First-principles data

According to r2SCAN+rVV10, rhombohedral Cs3Y2Br9 in #167 has a highest phonon frequency of 245 cm-1, a highest longitudinal phonon frequency at gamma of 245 cm-1, a mean phonon frequency of 91 cm-1, a Debye temperature of the mean phonon frequency of 175 K, a widest phonon gap of 19 cm-1 and a zero point energy of 17.0 meV/atom.
According to r2SCAN, tetragonal LaFeAsO in #129 (600 K) has a median free path (heat carriers) of 19 nm, a median speed (heat carriers) of 2.4 km/s and a median lifetime (heat carriers) of 8.1 ps.
According to r2SCAN, YH3 in P-3c1 (remark: has imaginary modes; without LO-TO splitting) has a top optical phonon of 1379 cm-1.
At the r2SCAN+rVV10 level, orthorhombic HgBeTe2 in #26 (remark: without LO-TO splitting) shows a top optical phonon of 469 cm-1.